* MgZnIn4Si2N8 (Amm2): PBEsol direction-averaged hole mass mh (harmonic mean) 1.033 m_0, MgIn2SiN4–ZnIn2SiN4 mixing energy (I-42m endmembers as reference) 0.750 meV/atom
* Sc3Pd4Ag (R-3m), W substituting for Sc (8-fold site), 1 in 12: r2SCAN lattice parameter a 4.605 Å, lattice constant c 22.43 Å, doped-site bond distance d_avg, averaged over the 8 nearest neighbours 2.667 Å, volume change per atom -0.390 %
* Rh4Co5 (I4/mmm), Zn(Co) (next to 8 Co and 4 Rh), 1/15 substitution: r²SCAN+rVV10 substitutional energy -0.22 eV
* Co2HfSi2 (I4/mmm), In(Hf), with 20% indium: r2SCAN D(E) averaged from about 0.4 eV below to about 0.4 eV above EF 0.496 states/eV per atom
* Mn2SnS6 (C2/m), free-standing 2D crystal, 1 layer thick: r²SCAN+rVV10 E_form -0.70 eV per atom
* hexagonal Ni3Sn, Au(Sn), 1/6 substitution: HSE06 D(E) averaged from about 0.4 eV below to about 0.4 eV above EF 0.570 states/eV per atom
* lacunar spinel V4AlS8 (F-43m), Se(S) (4-fold site), 1/16 substitution: MACE-MPA-0 (machine-learned potential) substitutional energy 0.35 eV
* W2Cr(001) slab (Cmcm), 4.3 Å slab: r2SCAN work function φ 4.64 eV
* Zn8N4HF3 (C222): PET-MAD-S 1.6 (machine-learned potential) V/N 10.8 Å³ per atom
* Sr3Au4Cu2 (C2/m), V(Cu)⁰, 27-site supercell, all Δμ = 0 relative to the elemental phases: mBEEF (remark: doubtful: it includes the strain energy of another functional's geometry) E_f 0.16 eV
* LaMnFeSi2(100) slab (I-4m2), 5.9 Å slab: HSE06 work function φ 3.71 eV
* pyrochlore Y2Mo2O7, Ca(Y), 1/8 substitution: r2SCAN D(E) averaged from about 0.4 eV below to about 0.4 eV above EF 0.231 states/eV per atom, spin polarization near the Fermi level 99.94 %, total spin moment per cell 15 μ_B, largest local magnetic moment (spin contribution) 1.289 μ_B
* Cd4SSe3 (Amm2), Se(i)⁰, 32 atoms/cell: optPBE-vdW calculated widest gap in the density of states around EF 0.454 eV, calculated HOMO-LUMO gap 0.454 eV
* Rb2Cu2STe (Amm2), Cu(Te)⁰, 36 atoms/cell: r2SCAN mean radial shift ⟨Δr⟩ of the defect's first neighbours (negative if inward) 0.099 Å, maximum atomic displacement in the host lattice 0.215 Å
* Cu4InGaAl2S8 (Amm2): SCAN direction-averaged hole mass mh (harmonic mean) 0.582 m_0
* Ag2SnS2Se (Cmc2_1): PET-MAD-S 1.6 (machine-learned potential) V/N 25.6 Å³ per atom